Computed values

Q: What does r²SCAN+D3(BJ)-ATM give for the intermetallic Y3Zn2Al3(010) surface (Cmcm, #63) (10.5 Å film)?
A: The DOS within ~0.2 eV of E_F is 0.501 states/eV per atom.

Task: estimate the LDA result for the (110) surface plane of yttrium cobalt telluride (Y3CoTe) (P2_1/m, #11) (10.4 Å film).
Answer: DOS within ~0.2 eV of E_F 0.957 states/eV per atom

Task: estimate the HSE06 result for L12 Ni3Ge (Pm-3m).
Answer: DOS within ~0.2 eV of E_F 0.363 states/eV per atom and average Fermi velocity 1.879 10⁵ m/s

Q: What does PBEsol+SOC give for the intermetallic CoNi2(001) surface (Immm, #71) (3.7 Å film)?
A: The DOS within ~0.2 eV of E_F is 1.400 states/eV per atom, the maximum local spin moment is 1.682 Bohr magnetons and the maximum absolute local orbital moment is 0.089 Bohr magnetons.

Task: estimate the optB88-vdW result for TiVGe (I4/mmm).
Answer: DOS within ~0.2 eV of E_F 0.611 states/eV per atom

Q: What does HISS give for the intermetallic Zr3PdZn2(110) surface (P4/mmm, #123) (9.4 Å film)?
A: The DOS within ~0.2 eV of E_F is 0.763 states/eV per atom.

Task: estimate the LDA result for intermetallic Sc3Rh2In3 (P-62m, #189).
Answer: DOS within ~0.2 eV of E_F 0.669 states/eV per atom

Q: What does HSE06 give for Pd3Se2 (Cmcm)?
A: The DOS within ~0.2 eV of E_F is 0.474 states/eV per atom.

Task: estimate the SOGGA result for Sr2BiF2 (I4/mmm).
Answer: DOS within ~0.2 eV of E_F 0.145 states/eV per atom

Q: What does PBEsol give for the intermetallic Ba2Ag(010) surface (Pnma, #62) (9.5 Å film)?
A: The DOS within ~0.2 eV of E_F is 1.253 states/eV per atom.

Q: What does PBEsol give for the intermetallic HfNb2Sn(010) surface (P2_1/m, #11) (3.6 Å film)?
A: The DOS within ~0.2 eV of E_F is 1.061 states/eV per atom.

Task: estimate the vdW-DF-cx result for yttrium silver aluminum germanide (Y3AgAl3Ge2) (P-62m, #189).
Answer: DOS within ~0.2 eV of E_F 0.449 states/eV per atom

Task: estimate the HSE06 result for a (010) film of Sc6Zn5Sn (about 7 Å thick ({110} on the underlying cubic axes), with Lu for the outermost Sc).
Answer: DOS within ~0.2 eV of E_F 0.523 states/eV per atom

Task: estimate the mBEEF result for a slab model of the (010) surface of intermetallic NbPd2 (about 10 Å thick, with Pt for the outermost Pd).
Answer: DOS within ~0.2 eV of E_F 0.866 states/eV per atom

Task: estimate the r²SCAN+SOC result for the LaPd2GeSb(110) surface (P4/nmm, #129) (6.7 Å film).
Answer: DOS within ~0.2 eV of E_F 0.733 states/eV per atom

Q: What does HSE03 give for intermetallic Pt3CuAl6 (P3m1, #156)?
A: The DOS within ~0.2 eV of E_F is 0.169 states/eV per atom.